When CoCu2Al2 (I4/mmm, tetragonal) is calculated with r²SCAN, the calculated band-gap energy is 0.00 eV.
We ran GGA-PBEsol on the (0001) surface of Ni2AgSn4 (R-3m) (8.8 Å film) and found that its calculated band-gap energy is 0.00 eV.
We ran GGA-PBEsol on the (10-10) Os2B3 surface (P63/mmc, hexagonal) (5.1 Å thick layer) and found that its calculated band-gap energy is 0.00 eV.
When the (100) BaAgSF surface (P4/nmm, tetragonal) (16.8 Å thick layer) is calculated with HSE, the calculated band-gap energy is 2.37 eV.
We ran rev-vdW-DF2 on Bi2S2Te (C2/m) and found that its calculated band-gap energy is 1.02 eV.
We ran HSE on NaLiRaSnSe4 (I-4, tetragonal) and found that its calculated band-gap energy is 2.94 eV.
We ran GGA-PBEsol on a (100) film of In8Al (about 10 Å thick) and found that its calculated band-gap energy is 0.00 eV.
When Y4SnSbSeS (P2/m, monoclinic) is calculated with HSE, the calculated band-gap energy is 0.00 eV.
When the (10-10) Fe3Co2Pt surface (P-3m1, trigonal) (14.0 Å thick layer) is calculated with HSE, the calculated band-gap energy is 0.00 eV.
We ran r²SCAN on the (110) surface of TiV5Mn4 (P4/mmm) (8.1 Å film) and found that its calculated band-gap energy is 0.00 eV.
When a sheet of PbGeI4 (C2/m) (1 layer) is calculated with HSE, the calculated band-gap energy is 2.97 eV.
We ran BEEF-vdW on the (100) LaPd6Te2 surface (I4mm, tetragonal) (6.2 Å thick layer) and found that its calculated band-gap energy is 0.00 eV.
We ran r²SCAN on K2CaSn2S4 (C2/m, monoclinic) and found that its calculated band-gap energy is 1.40 eV.
We ran optB88-vdW on the (110) ScZrRuIr surface (F-43m, cubic) (4.5 Å thick layer) and found that its calculated band-gap energy is 0.00 eV.
When the (110) TiPt surface (P4/mmm, tetragonal) (17.7 Å thick layer) is calculated with HSE, the calculated band-gap energy is 0.00 eV.
When the (100) Pt7SnSb2 surface (I4/mmm, tetragonal) (4.0 Å thick layer) is calculated with HSE, the calculated band-gap energy is 0.00 eV.
When the (010) VWMo2Si8 surface (Cmm2, orthorhombic) (3.9 Å thick layer) is calculated with GGA-PBEsol, the calculated band-gap energy is 0.00 eV.
When K2MgZrS4 (P2/m, monoclinic) is calculated with QSGW, the calculated band-gap energy is 2.93 eV.
We ran HISS on the (0001) surface of IrZn2Ge (P63/mmc) (12.3 Å film) and found that its calculated band-gap energy is 0.00 eV.
When ZrVSb (I4/mmm) is calculated with HSE, the calculated band-gap energy is 0.00 eV.
When WCrFeAl (F-43m, cubic) is calculated with GGA-PBEsol, the calculated band-gap energy is 0.00 eV.
When the (110) surface of Sn2SSe2Te (Imm2) (10.9 Å film) is calculated with HSE, the calculated band-gap energy is 0.00 eV.
We ran HSE on a (100) thin film of SrCu2As2 (film thickness ~11 Å, plane indexed on the ordered lattice, Ag replacing the outermost Cu atoms) and found that its calculated band-gap energy is 0.00 eV.
We ran HSE on Ag3Cu2Al3 (P3m1, trigonal) and found that its calculated band-gap energy is 0.00 eV.
We ran r²SCAN on the (110) face-centered cubic Ni surface (4.9 Å thick layer) and found that its calculated band-gap energy is 0.00 eV. In experiments on bulk Ni (Fm-3m), the band gap is 0 eV (a metal, no gap).
We ran GGA-PBEsol on the (10-10) La6AlSb2 surface (P-62m, hexagonal) (7.3 Å thick layer) and found that its calculated band-gap energy is 0.00 eV.
We ran HSE on Sr6Zn5Al (Cmmm, orthorhombic) and found that its calculated band-gap energy is 0.00 eV.
When the (100) In5P3Sb2 surface (C2, monoclinic) (19.4 Å thick layer) is calculated with GGA-PBEsol, the calculated band-gap energy is 0.71 eV.
When Hg2ZnCdS4 (Cm) is calculated with r²SCAN, the calculated band-gap energy is 0.63 eV.
We ran sX-LDA on the (110) LiTlSe2 surface (I-42d, tetragonal) (8.4 Å thick layer) and found that its calculated band-gap energy is 1.79 eV.
We ran GGA-PBEsol on the (001) surface of CuPtBiS3 (P212121) (6.2 Å film) and found that its calculated band-gap energy is 0.46 eV.
We ran SCAN+rVV10 on NbMoAl6 (C2/m, monoclinic) and found that its calculated band-gap energy is 0.00 eV.